Crystal, Space group, System, Method, Remark, Result, measured
rhombohedral C₂HfTa, R3̄m, -, PBE, doubtful: it includes the strain energy of another functional's geometry, formation enthalpy -0.90 eV per atom, -
Ti2SiGe, C2/m, "(010) surface, 7.3 Å film", PBEsol, -, average nearest-neighbour interatomic distance 2.579 angstrom; slab thickness d between the centres of the outermost atoms 5.797 angstrom; minimum nearest-neighbour distance 2.488 angstrom, -
cubic N₄ScTi₃, Pm3̄m, "neutral N self-interstitial (Nᵢ), 32 atoms per supercell, pure elements as reference", PET-MAD-S 1.6 (machine-learned potential), -, E_f 3.68 eV, -
orthorhombic ordered Mg₀.₇₅Cd₀.₂₅F₂, Cmmm, -, HSE06@PBE, -, computed Eg 7.02 eV, -
cubic CrSi (chromium monosilicide), P2₁3, "(001) facet, slab thickness = 9.1 Å", PBEsol, doubtful, average nearest-neighbour interatomic distance 2.307 angstrom; slab thickness d between the centres of the outermost atoms 7.697 angstrom; minimum nearest-neighbour distance 2.220 angstrom, -
S₄TaW, -, sheet, PBEsol, -, vacuum work function 5.87 eV, -
BiNa, -, "(110) film, film thickness ~7 Å, {100}-oriented with respect to the parent cubic axes, Pb in place of the outermost Na", WC, doubtful, electronic density of states near the Fermi level (within about 0.2 eV) 0.559 states/eV per atom, -
Cs4RbF5, C2/m, "(010) surface, 6.4 Å film", PBE, -, electron affinity 1.05 eV, -
(100) orthorhombic CuMn₂Sn surface, Ama2, slab thickness = 6.4 Å, PBEsol, -, electronic density of states near the Fermi level (within about 0.2 eV) 0.829 states/eV per atom; spin polarisation in the vicinity of the Fermi level -6.05 %; max. atomic spin moment ms 3.165 Bohr magnetons, -
tetragonal LiAlO₂ (lithium aluminum oxide), P4₁2₁2, "(001) facet, slab thickness = 4.7 Å", PBEsol+D3, -, computed minimum direct energy gap 3.541 eV, -
AlIn3P4, P-43m, "neutral P-on-In antisite, 32-atom cell, from the pure elements", r2SCAN, -, E_f 2.84 eV, -
orthorhombic ordered W₀.₄Mo₀.₆, Fmmm, -, LDA, -, electronic density of states near the Fermi level (within about 0.2 eV) 0.551 states/eV per atom, -
CaAl2PbSi, P3m1, -, PBE, without LO-TO splitting, highest-frequency Γ mode without LO–TO splitting 322 1/cm, -
rhombohedral BiSbSeTe₂, R3m, "sheet, thickness of 2 layers", HSE06@PBE, doubtful, valence band maximum below the vacuum level 5.06 eV, -
germanium-IV, -, "neutral Ar interstitial defect (Arᵢ), 32-atom host supercell", r2SCAN, -, electronic density of states near the Fermi level (within about 0.4 eV) 0.194 states/eV per atom, -
rhombohedral ordered Al₀.₇₅In₀.₂₅, R3̄m, biaxially strained by -1.5% in the (111) plane, r2SCAN+rVV10, -, electronic density of states near the Fermi level (within about 0.4 eV) 0.390 states/eV per atom, -
NaInS2, R-3m, "Cl substituting for S, 1 in 14", PBE, doubtful: it includes the strain energy of another functional's geometry, substitution energy -0.16 eV, -
orthorhombic C₃GeSi₃Sn, Pmm2, -, PBE+D3(BJ), doubtful: it includes the strain energy of another functional's geometry, formation enthalpy 0.23 eV per atom, -
tetragonal BaO₆PbTi₂, I4mm, -, LDA, -, computed Eg 1.82 eV, -
(001) alpha-cristobalite silicon dioxide surface, P4₁2₁2, slab thickness = 8.9 Å, PBE, -, average nearest-neighbour interatomic distance 1.596 angstrom; slab thickness d between the centres of the outermost atoms 8.128 angstrom; minimum nearest-neighbour distance 1.527 angstrom, -
(010) orthorhombic ordered W₀.₅Mo₀.₅Si₂ surface, Cmmm, slab thickness = 11.7 Å, LDA, -, vacuum work function 4.61 eV, -
hexagonal tungsten carbide, -, -, PBEsol, -, electronic density of states near the Fermi level (within about 0.4 eV) 0.153 states/eV per atom, -
tetragonal PtW, P4/mmm, -, PBE, -, formation enthalpy -0.16 eV per atom, -
(101̄0) hexagonal AlSc₂ surface, P6₃/mmc, slab thickness = 8.4 Å, r2SCAN, -, electronic density of states near the Fermi level (within about 0.2 eV) 0.733 states/eV per atom, -
orthorhombic ordered Sn₀.₇₅Si₀.₂₅O₂, Cmmm, "neutral O vacancy (V_O) (next to 3 Sn), 24-atom host supercell", PBEsol, -, computed largest gap near EF 1.225 eV; computed energy gap between occupied and unoccupied states 1.225 eV, -
(001) orthorhombic Si₆Ta₂Ti surface, C222, slab thickness = 6.6 Å, PBEsol, -, electronic density of states near the Fermi level (within about 0.2 eV) 0.953 states/eV per atom, -
(010) orthorhombic CaSi₂Zr surface, Amm2, slab thickness = 10.2 Å, PBEsol, doubtful: it includes the strain energy of another functional's geometry, surface formation energy 1.67 J/m², -
(100) tetragonal ordered CdS₀.₄Se₀.₄Te₀.₂ surface, I4̄m2, slab thickness = 6.5 Å, PBEsol, -, electron affinity 4.18 eV, -
hexagonal Ge₂La₂PtZn, P6̄m2, "neutral Ge vacancy (V_Ge) (next to 3 Pt), 24 atoms per supercell, pure elements as reference", AM05, doubtful: it includes the strain energy of another functional's geometry, E_f 2.66 eV, -
tetragonal Hf₄N₃, I4/mmm, -, PBE, -, electronic density of states near the Fermi level (within about 0.4 eV) 0.450 states/eV per atom, -
(110) zinc-blende gallium(III) phosphide surface, -, slab thickness = 11.5 Å, HSE06@PBE, -, electron affinity 4.00 eV, "electron affinity 3.45 eV (single crystal, (110) face, cleaved surface, approximate preliminary value, photoemission)"
WMoSe4, -, sheet, PBEsol, -, electron affinity 3.69 eV, -